DFT results

1. trigonal Mo₃S₃Se₂Te (P3m1): GFN1-xTB (tight binding) (remark: doubtful: it relaxed to a cell whose proportions differ from the given one's by over 8%) K_0 55 GPa
2. orthorhombic La₂NiZnSi₂ (Pmm2): PBEsol (remark: doubtful: it relaxed to a cell whose proportions differ from the given one's by over 8%; without LO-TO splitting) highest phonon wavenumber at q = 0 (without LO–TO splitting) 326 cm⁻¹